Q: What does vdW-DF give for Ca8Sb4OH2 (I4/mmm, tetragonal)?
A: The electron effective mass is 0.77 mₑ.

Task: estimate the GGA-PBE result for MgSn2O5 (Cmcm).
Answer: electron effective mass 0.26 mₑ

Task: estimate the optB88-vdW result for Hf3ZrO8 (P1, triclinic).
Answer: electron effective mass 1.39 mₑ

Task: estimate the r2SCAN meta-GGA result for CaZn3O4 (I-42m, tetragonal) (under uniaxial strain of +1% in the [100] direction, other dimensions fixed).
Answer: electron effective mass 0.28 mₑ

Q: What does GGA-PBEsol give for ZrP2S6 (Fdd2, orthorhombic) (biaxially strained by +2.4% in the (100) plane)?
A: The electron effective mass is 1.60 mₑ.

Q: What does GGA-PBEsol give for M'-yttrium tantalate (P2/c, monoclinic) (under uniaxial strain of +2% in the [010] direction) (remark: doubtful: the k-points may have missed a band edge, or a crossing of bands)?
A: The electron effective mass is 1.87 mₑ.

Task: estimate the GGA-PBE result for PbSi4C5 (R3m, rhombohedral) (+2.4% biaxial strain parallel to (0001), zero out-of-plane strain).
Answer: electron effective mass 0.31 mₑ

Task: estimate the TASK result for In2GaP3 (I-4m2, tetragonal).
Answer: electron effective mass 0.15 mₑ

Task: estimate the optB88-vdW result for ScGa2BN4 (Pm).
Answer: electron effective mass 0.27 mₑ

Q: What does r2SCAN meta-GGA give for a nanosheet of SnPbBi4Te8 (remark: doubtful: the gap is so narrow that the bands may be inverted)?
A: The electron effective mass is 0.12 mₑ.

Task: estimate the GGA-PBE result for CaCrO4 (I41/amd) (+0.75% biaxial strain in the (001) plane).
Answer: electron effective mass 1.42 mₑ

Q: What does DFT-LDA give for In3GaSe2S2 (R3m, rhombohedral) (biaxially strained by -1.5% in the (0001) plane)?
A: The electron effective mass is 0.11 mₑ.

Q: What does GGA-PBEsol give for Ga2PAs (P3m1)?
A: The electron effective mass is 0.16 mₑ.

Task: estimate the revTPSS result for Ruddlesden-Popper Sr2ZrO4 (biaxially strained by +1.6% in the (001) plane) (remark: doubtful).
Answer: electron effective mass 0.54 mₑ

Task: estimate the DFT-LDA result for Ge2SiN4 (Cc, monoclinic) (under uniaxial strain of -2% in the [010] direction).
Answer: electron effective mass 0.34 mₑ

Q: What does rSCAN give for cesium thallium trichloride (CsTlCl3) (Fm-3m, cubic) (under uniaxial strain of -1% in the [110] direction) (remark: doubtful)?
A: The electron effective mass is 0.30 mₑ.

Q: What does PBE+U give for Bi2FeGaO6 (R3, rhombohedral)?
A: The electron effective mass is 2.16 mₑ.

Task: estimate the vdW-DF-C09 result for YH2F (P4/mmm, tetragonal).
Answer: electron effective mass 0.76 mₑ

Task: estimate the GGA-PBEsol result for LiAgTa2O6 (R3, rhombohedral).
Answer: electron effective mass 0.86 mₑ

Task: estimate the GGA-PBEsol result for Cu4In3GaO8 (P2/m, monoclinic) (under uniaxial strain of +1% in the [100] direction).
Answer: electron effective mass 0.48 mₑ

Task: estimate the rev-vdW-DF2 result for CdSnO2 (P4mm, tetragonal) (at 1 GPa).
Answer: electron effective mass 0.36 mₑ

Q: What does rev-vdW-DF2 give for NbW2ReS8 (Pmm2, orthorhombic) (under uniaxial strain of -0.8% in the [001] direction)?
A: The electron effective mass is 0.66 mₑ.

Task: estimate the GLLB-SC result for cadmium silicon arsenide (CdSiAs2) (I-42d, tetragonal) (keeping the ZnSiAs2 lattice) (remark: doubtful).
Answer: electron effective mass 0.32 mₑ

Task: estimate the DFT-LDA result for Sr2HfTiO6 (I4/m, tetragonal) (remark: doubtful).
Answer: electron effective mass 0.75 mₑ